Simulation summary

CaPd2GaGe (space group P4/nmm), (100) surface, 6.2 Å film / vdW-DF-cx / workfunction 3.6 eV
GaAuPd2Sc4 (10-10) (space group R-3m), 6.7 Å thick film / r2SCAN meta-GGA / workfunction 3.4 eV
Zr2Ge, (100) slab, thickness ≈ 10 Å, Hf substituted for the outermost Zr / DFT-LDA / workfunction 4.0 eV
AuBa3 (110) (space group Cmcm), 12.6 Å thick film / r2SCAN+rVV10 / workfunction 2.5 eV
Ni2Y3Si2 (100) (space group Immm), 10.0 Å thick film / HSE06 hybrid DFT / workfunction 3.6 eV
ordered Ba0.5Ca0.5Au (110) (space group P4/mmm), 5.3 Å thick film / r2SCAN meta-GGA / workfunction 2.4 eV
MoNb2Ti (110) (space group F-43m), 4.5 Å thick film / BLYP / workfunction 4.0 eV
La5RuSe4 (space group I4/m), (100) surface, 9.5 Å film / r2SCAN meta-GGA / workfunction 2.3 eV